Within r2SCAN+rVV10, a neutral Ru-on-Ni antisite in RuNiAl2 (space group Fm-3m) (32-atom cell, from the pure elements) is found to have an E<sub>form</sub> of -0.70 eV. A (0001)-oriented surface of SnO<sub>2</sub> (space group P3<sub>2</sub>21) (8.3 Å thin film) was studied in SevenNet-0+D3(BJ) (machine-learned potential), where its surface energy γ equals 0.80 J/m2.